Relaxed structures from a DFT study of As on Al's site at the Al core of the 90° Shockley partial in AlAs (F-43m)

They can include metastable forms and reference structures, such as a clean host or a free molecule. Learned potentials proposed many of the starting structures, and made any amorphous part.

The defect in the dipole's cell (Al287As289, charge +2), relaxed in r2SCAN:
576
Lattice="19.6482 -19.728 0.0167 22.0094 19.728 -0.0284 0 0 16.0645" pbc="T T T"
Al 22.71 -16.007 0.026
As 15.676 -13.555 0.011
Al 18 -12.729 0.012
As 10.989 -10.265 0.024
As 17.976 -10.267 0.008
Al 20.298 -9.445 0.007
As 20.342 -6.985 0.007
As 27.23 -7.004 0.002
Al 22.662 -6.161 0.003
Al 29.539 -6.218 0.023
Al 8.609 -6.136 0.017
As 29.605 -3.751 0.018
As 8.518 -3.665 0.018
As 22.796 -3.698 0
Al 3.812 -2.869 0.016
Al 18.22 -2.869 0
As 3.479 -0.412 0.046
Al 1.112 0.422 -0.001
As 35.47 2.833 0.009
As 7.626 2.898 0.003
As 21.197 2.875 -0.006
Al 23.528 3.714 -0.007
Al 37.793 3.712 -0.014
Al 16.693 3.759 -0.001
As 30.651 6.117 0.038
As 16.754 6.198 0.007
As 23.636 6.173 -0.001
Al 19.054 7.002 0
Al 25.966 6.988 0.004
Al 32.987 6.971 0.005
As 12.156 9.424 -0.01
As 19.068 9.453 0.006
As 26 9.454 0
Al 14.461 10.217 0.029
Al 21.369 10.282 -0.004
Al 28.326 10.275 0.011
As 21.325 12.744 -0.009
As 28.299 12.746 -0.004
Al 16.721 13.48 -0.003
Al 23.632 13.566 -0.011
Al 18.882 16.828 -0.024
Al 7.929 0.449 0.058
Al 30.634 3.634 0.099
As 14.43 12.662 0.074
Al 31.921 -3.022 0.231
Al 13.989 0.609 0.247
As 32.476 -0.612 0.745
Al 11.663 0.615 1.356
As 34.778 -0.619 1.749
As 12.262 -3.578 1.86
As 28.851 -0.475 1.942
Al 24.375 0.428 1.934
As 10.972 2.93 1.926
As 16.974 -16.843 2.011
Al 19.282 -16.01 2.018
As 19.171 -13.555 2.015
As 26.064 -13.52 1.995
Al 14.475 -12.759 2.02
Al 21.478 -12.728 2.017
As 14.475 -10.276 2.014
As 21.451 -10.273 2.011
As 28.338 -10.273 1.998
Al 23.758 -9.451 2.01
Al 30.655 -9.522 2.011
Al 9.826 -9.402 2.034
Al 16.812 -9.446 2.018
As 30.644 -7.091 2.016
As 16.857 -6.977 2.021
As 23.791 -6.995 2.008
As 9.84 -6.903 2.023
Al 19.196 -6.159 2.015
Al 26.099 -6.185 2.006
Al 12.193 -6.068 1.952
As 5.028 -3.675 2.028
As 19.334 -3.696 2.019
As 26.198 -3.724 2.001
Al 35.15 -3.051 2.017
Al 21.676 -2.862 2.005
Al 28.504 -2.934 2.017
Al 14.712 -2.818 1.984
As 22.023 -0.412 1.986
Al 17.551 0.412 2.032
Al 39.326 0.435 1.962
As 4.215 2.873 2.001
As 17.769 2.87 2.006
As 24.696 2.877 1.991
Al 34.194 3.588 2.021
Al 20.075 3.706 2.007
Al 27.061 3.681 2.002
Al 6.468 3.77 1.991
Al 13.241 3.803 1.974
As 34.147 6.085 2.003
As 13.299 6.233 2.007
As 20.179 6.164 2.008
As 27.141 6.151 2.008
Al 8.712 7.021 1.965
Al 15.611 6.99 2.016
Al 22.489 6.999 2.008
Al 29.485 6.961 2.05
As 15.614 9.431 2.032
As 29.514 9.449 2.02
As 22.522 9.461 2.006
Al 17.911 10.252 2.015
Al 24.838 10.286 2.007
As 17.869 12.706 2.015
As 24.809 12.753 2
Al 20.158 13.546 2.001
Al 27.128 13.584 2.007
As 20.04 16.007 1.985
Al 22.325 16.849 1.982
As 22.006 19.306 1.973
Al 32.935 -6.31 2.124
Al 7.35 -2.807 2.066
As 15.271 -0.421 2.062
Al 4.638 0.433 2.056
As 7.016 -0.352 2.17
As 31.764 2.783 2.154
As 32.892 -3.874 2.267
Al 31.079 0.413 2.479
As 11.791 -0.392 3.663
Al 11.197 -2.765 3.926
As 38.122 -0.423 3.913
Al 27.702 0.415 3.898
Al 35.739 0.418 3.883
As 20.436 -16.851 4.023
Al 22.729 -16.015 4.029
As 15.675 -13.563 4.022
As 22.626 -13.563 4.022
Al 18.001 -12.736 4.021
Al 24.921 -12.735 4.019
As 10.99 -10.272 4.035
As 17.98 -10.275 4.02
As 24.885 -10.289 4.018
Al 20.301 -9.451 4.019
Al 27.187 -9.49 4.009
Al 13.314 -9.401 4.014
As 27.186 -7.054 4.015
As 20.345 -6.993 4.018
As 13.338 -6.909 3.993
Al 29.502 -6.34 4.023
Al 22.663 -6.167 4.016
Al 15.699 -6.123 4.025
Al 8.68 -6.015 4.036
As 29.492 -3.921 4.008
As 36.285 -3.774 4.047
As 15.804 -3.656 4.034
As 22.79 -3.707 4.011
As 8.711 -3.492 4.041
Al 3.787 -2.878 4.025
Al 18.191 -2.852 4.023
Al 25.107 -2.88 4.006
As 3.446 -0.423 4.014
As 25.401 -0.424 3.977
Al 1.121 0.426 3.996
Al 14.093 0.395 4.033
Al 20.923 0.421 4.026
As 28.213 2.84 4.032
As 14.328 2.864 3.961
As 21.211 2.874 4.011
As 35.45 2.86 4.007
As 7.563 3.006 4.001
Al 16.629 3.69 4.005
Al 23.54 3.71 4.003
Al 37.79 3.703 3.985
Al 9.862 3.792 3.953
As 16.724 6.146 4.02
As 9.86 6.231 3.959
As 23.649 6.174 4.01
Al 12.159 7.02 4.01
Al 19.029 6.972 4.015
Al 25.978 6.999 4.013
Al 32.987 6.962 4.018
As 19.055 9.428 4.018
As 12.151 9.453 4.017
As 26.022 9.473 4.011
Al 14.468 10.208 4.047
Al 21.356 10.267 4.014
Al 28.352 10.315 4.021
As 21.315 12.728 4.009
As 28.359 12.805 4.008
Al 16.723 13.497 4.032
Al 23.619 13.554 4.005
As 23.496 16.014 3.992
Al 18.881 16.85 3.984
As 18.579 -0.411 4.079
Al 30.62 3.628 4.15
As 30.646 6.111 4.081
As 14.449 12.642 4.091
Al 31.703 -3.046 4.269
Al 8.045 0.611 4.284
As 31.188 -0.627 4.803
Al 10.373 0.607 5.37
As 28.876 -0.621 5.78
As 34.807 -0.482 5.923
Al 39.297 0.423 5.934
As 10.986 2.935 5.93
As 16.952 -16.851 6.024
Al 19.267 -16.02 6.027
As 19.162 -13.562 6.032
As 26.064 -13.523 6.04
Al 14.509 -12.719 6.029
Al 21.472 -12.737 6.029
As 21.442 -10.281 6.03
As 28.339 -10.273 6.017
As 14.49 -10.248 6.018
Al 23.751 -9.464 6.028
Al 30.65 -9.501 6.042
Al 9.827 -9.406 6.042
Al 16.825 -9.438 6.025
As 16.869 -6.976 6.019
As 23.777 -7.011 6.029
As 9.841 -6.908 6.039
Al 19.205 -6.159 6.024
Al 26.085 -6.216 6.026
Al 12.19 -6.065 6.02
As 26.159 -3.765 6.023
As 5.006 -3.706 6.022
As 19.342 -3.701 6.02
As 12.251 -3.573 6.018
Al 28.467 -3.041 6.006
Al 21.682 -2.867 6.021
Al 35.126 -2.947 6.036
Al 7.316 -2.821 6.031
As 22.035 -0.419 6.029
Al 24.355 0.439 6.005
As 4.211 2.881 6.024
As 17.747 2.865 6.018
As 24.679 2.887 6.019
Al 13.275 3.732 5.975
Al 20.065 3.694 6.015
Al 27.032 3.704 6.018
Al 34.272 3.699 6.05
Al 6.477 3.764 6.02
As 13.294 6.18 6
As 20.174 6.156 6.022
As 27.132 6.168 6.028
As 34.194 6.163 6.024
Al 8.715 7.016 5.974
Al 15.6 6.973 6.029
Al 22.486 6.988 6.018
As 22.518 9.45 6.02
As 29.509 9.464 6.036
Al 17.911 10.236 6.027
Al 24.835 10.273 6.019
As 17.877 12.687 6.028
As 24.799 12.737 6.011
Al 20.158 13.55 6.014
Al 27.117 13.563 6.008
As 20.037 16.014 5.997
Al 22.324 16.854 5.997
As 22.005 19.314 5.969
As 30.642 -7.065 6.053
Al 32.944 -6.301 6.11
Al 14.669 -2.797 6.06
As 6.739 -0.418 6.132
Al 4.469 0.425 6.059
Al 17.382 0.42 6.07
Al 29.473 6.983 6.065
As 15.611 9.418 6.052
As 32.909 -3.861 6.197
As 14.991 -0.351 6.178
As 31.942 2.834 6.173
Al 32.594 0.455 6.487
As 10.235 -0.411 7.671
Al 10.85 -2.797 7.934
Al 27.942 0.42 7.915
Al 35.958 0.398 7.884
Al 9.894 3.792 7.93
As 20.421 -16.852 8.04
Al 22.709 -16.008 8.028
As 15.675 -13.555 8.041
As 22.627 -13.555 8.041
Al 17.999 -12.728 8.04
Al 24.922 -12.715 8.039
As 17.976 -10.266 8.038
As 24.902 -10.266 8.04
Al 27.208 -9.458 8.025
Al 13.323 -9.427 8.032
Al 20.297 -9.445 8.036
As 13.367 -6.95 8.008
As 20.341 -6.984 8.037
As 27.23 -7.005 8.035
Al 15.72 -6.15 8.031
Al 22.662 -6.161 8.035
As 36.277 -3.799 8.024
As 8.525 -3.666 8.05
As 15.855 -3.693 8.023
As 22.795 -3.698 8.032
Al 3.81 -2.87 8.034
Al 18.218 -2.869 8.032
Al 25.118 -2.865 8.024
As 18.572 -0.425 8.031
As 25.56 -0.419 7.953
As 38.262 -0.436 7.97
Al 1.085 0.422 8.043
Al 7.975 0.436 8.047
Al 20.897 0.423 8.017
As 35.47 2.832 8.041
As 7.643 2.887 7.997
As 21.196 2.874 8.028
As 28.243 2.86 8.005
As 14.41 3.013 8.009
Al 23.526 3.714 8.026
Al 37.791 3.712 8.016
Al 16.698 3.76 8.029
As 9.859 6.223 7.976
As 16.756 6.199 8.038
As 23.636 6.172 8.031
Al 12.169 6.992 8.005
Al 19.055 7.002 8.032
Al 25.965 6.987 8.037
Al 32.987 6.972 8.035
As 12.157 9.426 8.02
As 19.068 9.453 8.038
As 26 9.453 8.032
Al 21.369 10.281 8.028
Al 28.326 10.275 8.044
As 21.324 12.742 8.024
As 28.3 12.746 8.025
Al 16.721 13.481 8.029
Al 23.629 13.564 8.019
As 23.511 16.026 8.008
Al 18.881 16.828 8.008
As 10.989 -10.265 8.053
Al 29.539 -6.219 8.055
Al 8.611 -6.134 8.05
As 29.605 -3.752 8.051
As 3.435 -0.419 8.097
Al 30.634 3.634 8.131
As 30.651 6.118 8.071
Al 14.461 10.219 8.06
As 14.43 12.663 8.106
Al 31.921 -3.022 8.263
Al 13.998 0.615 8.274
As 32.477 -0.613 8.776
Al 11.664 0.629 9.351
As 34.778 -0.62 9.781
As 12.266 -3.574 9.89
As 10.982 2.942 9.925
As 16.968 -16.842 10.044
Al 19.275 -16.006 10.046
As 19.166 -13.552 10.046
As 26.075 -13.558 10.043
Al 21.471 -12.724 10.041
As 14.474 -10.277 10.045
As 21.448 -10.27 10.042
As 28.336 -10.281 10.03
Al 30.653 -9.527 10.04
Al 16.811 -9.447 10.048
Al 23.756 -9.449 10.043
As 30.642 -7.094 10.049
As 23.791 -6.994 10.041
Al 19.196 -6.159 10.046
Al 26.099 -6.186 10.039
Al 12.197 -6.067 9.988
As 19.334 -3.697 10.05
As 26.198 -3.724 10.033
Al 35.148 -3.052 10.049
Al 21.676 -2.861 10.036
Al 28.504 -2.935 10.049
Al 14.718 -2.829 10.016
As 28.852 -0.476 9.974
As 22.023 -0.411 10.019
Al 24.374 0.428 9.966
Al 39.307 0.434 9.998
As 4.199 2.893 10.033
As 17.767 2.868 10.04
As 24.696 2.878 10.024
Al 6.468 3.724 9.955
Al 20.074 3.705 10.041
Al 27.061 3.681 10.034
Al 13.254 3.809 9.991
As 34.147 6.084 10.034
As 13.299 6.237 10.034
As 20.179 6.164 10.042
As 27.141 6.151 10.041
Al 8.715 7.012 9.979
Al 15.612 6.991 10.045
Al 22.489 7 10.04
As 22.524 9.463 10.039
Al 17.911 10.252 10.047
Al 24.841 10.29 10.039
As 17.868 12.705 10.048
As 24.813 12.76 10.031
Al 20.156 13.545 10.033
Al 27.134 13.59 10.033
As 20.035 16.004 10.019
Al 22.319 16.847 10.013
As 21.978 19.303 10.012
Al 14.474 -12.759 10.051
Al 9.829 -9.407 10.066
As 16.858 -6.978 10.051
As 9.846 -6.909 10.053
As 5.035 -3.656 10.058
Al 7.379 -2.849 10.108
As 15.254 -0.428 10.104
Al 17.541 0.41 10.073
Al 4.552 0.463 10.097
Al 34.193 3.587 10.052
Al 29.485 6.961 10.082
As 15.614 9.432 10.064
As 29.515 9.449 10.053
Al 32.933 -6.312 10.156
As 6.975 -0.346 10.203
As 31.764 2.783 10.186
As 32.89 -3.875 10.299
Al 31.08 0.412 10.51
As 11.731 -0.385 11.688
Al 27.703 0.415 11.93
Al 35.731 0.417 11.918
Al 9.919 3.803 11.939
Al 24.916 -12.74 12.046
As 24.886 -10.294 12.048
Al 27.187 -9.494 12.04
Al 13.316 -9.406 12.046
As 27.186 -7.057 12.047
As 20.344 -6.992 12.049
As 13.342 -6.913 12.025
Al 22.661 -6.164 12.047
As 29.492 -3.922 12.04
As 22.79 -3.705 12.042
Al 25.107 -2.879 12.037
Al 11.211 -2.784 11.962
As 3.41 -0.426 12.048
As 25.402 -0.424 12.008
As 38.111 -0.425 11.95
Al 1.086 0.431 12.028
As 14.319 2.866 11.99
As 21.211 2.875 12.044
As 35.447 2.859 12.04
Al 16.631 3.689 12.039
Al 23.541 3.711 12.036
Al 37.787 3.704 12.018
As 9.848 6.23 11.992
As 23.65 6.176 12.043
Al 12.162 7.013 12.037
Al 19.028 6.971 12.048
Al 25.978 7 12.046
As 12.146 9.446 12.05
As 26.023 9.475 12.044
Al 21.357 10.267 12.047
As 21.316 12.728 12.041
As 28.358 12.809 12.039
Al 23.62 13.554 12.037
As 23.496 16.015 12.024
Al 18.876 16.848 12.017
As 20.427 -16.845 12.054
Al 22.71 -15.99 12.056
As 15.673 -13.563 12.054
As 22.617 -13.547 12.053
Al 17.997 -12.735 12.054
As 10.991 -10.276 12.067
As 17.978 -10.275 12.052
Al 20.298 -9.451 12.051
Al 29.501 -6.342 12.056
Al 15.704 -6.128 12.059
Al 8.686 -6.044 12.067
As 36.282 -3.777 12.08
As 15.81 -3.66 12.068
As 8.733 -3.509 12.072
Al 3.785 -2.879 12.056
Al 18.196 -2.855 12.056
As 18.578 -0.412 12.113
Al 14.077 0.403 12.068
Al 20.924 0.422 12.059
As 28.214 2.839 12.064
As 7.585 3.013 12.052
As 16.721 6.145 12.052
As 30.647 6.11 12.114
Al 32.989 6.959 12.05
As 19.055 9.428 12.05
Al 14.464 10.203 12.079
Al 28.352 10.314 12.053
As 14.446 12.638 12.123
Al 16.72 13.493 12.064
Al 30.62 3.627 12.182
Al 31.702 -3.047 12.302
As 8.081 0.614 12.256
As 31.188 -0.627 12.835
Al 10.602 0.619 13.548
As 28.876 -0.621 13.811
As 28.338 -10.277 14.049
Al 28.467 -3.041 14.038
Al 7.348 -2.848 14.041
As 34.805 -0.483 13.959
Al 24.358 0.44 14.036
Al 39.289 0.423 13.969
As 10.956 2.973 13.972
Al 13.295 3.73 14.013
Al 20.065 3.695 14.048
As 13.284 6.175 14.036
Al 8.716 7.013 14.019
As 24.807 12.749 14.043
Al 20.157 13.549 14.046
Al 27.127 13.574 14.045
As 20.036 16.014 14.028
Al 22.322 16.855 14.03
As 21.997 19.315 14.008
As 16.95 -16.851 14.056
Al 19.265 -16.017 14.064
As 19.158 -13.56 14.065
As 26.068 -13.534 14.059
Al 14.509 -12.721 14.063
Al 21.465 -12.732 14.067
As 14.491 -10.251 14.051
As 21.44 -10.278 14.062
Al 23.748 -9.459 14.055
Al 30.65 -9.504 14.077
Al 9.829 -9.413 14.075
Al 16.825 -9.439 14.06
As 30.641 -7.068 14.085
As 16.871 -6.978 14.054
As 23.775 -7.007 14.057
As 9.844 -6.914 14.074
Al 32.943 -6.303 14.143
Al 19.206 -6.16 14.057
Al 26.084 -6.215 14.057
Al 12.195 -6.076 14.053
As 26.159 -3.764 14.054
As 5.018 -3.68 14.057
As 19.345 -3.703 14.053
As 12.26 -3.58 14.05
Al 21.684 -2.867 14.053
Al 35.124 -2.948 14.069
Al 14.68 -2.8 14.094
As 6.762 -0.373 14.08
As 22.04 -0.419 14.059
Al 17.382 0.421 14.101
Al 4.437 0.466 14.052
As 4.192 2.906 14.051
As 17.744 2.866 14.052
As 24.681 2.888 14.051
Al 27.033 3.704 14.05
Al 34.271 3.698 14.084
Al 6.457 3.756 14.116
As 20.174 6.157 14.054
As 27.132 6.169 14.06
As 34.194 6.162 14.058
Al 15.597 6.969 14.063
Al 22.488 6.991 14.05
Al 29.474 6.982 14.097
As 15.607 9.414 14.084
As 22.522 9.455 14.052
As 29.51 9.464 14.068
Al 17.909 10.234 14.059
Al 24.839 10.28 14.052
As 17.876 12.684 14.06
As 32.908 -3.863 14.23
As 14.982 -0.35 14.207
As 31.942 2.834 14.206
Al 32.592 0.454 14.522
As 10.188 -0.43 15.72
Al 27.943 0.42 15.947
Al 35.958 0.399 15.919
As 13.369 -6.954 16.042
Al 10.853 -2.831 15.965
As 25.561 -0.419 15.985
As 38.262 -0.436 16.008
Al 20.902 0.423 16.045
As 28.243 2.86 16.037
Al 9.877 3.795 16.02
As 9.856 6.224 16.02
Al 12.168 6.99 16.05
As 23.514 16.029 16.038
As 20.425 -16.853 16.07
As 22.627 -13.553 16.071
Al 24.918 -12.704 16.065
As 24.9 -10.258 16.061
Al 27.208 -9.455 16.059
Al 13.324 -9.43 16.065
Al 15.722 -6.151 16.064
As 36.277 -3.8 16.056
As 15.857 -3.692 16.06
Al 25.118 -2.865 16.056
As 18.579 -0.426 16.056
As 14.402 3.009 16.052
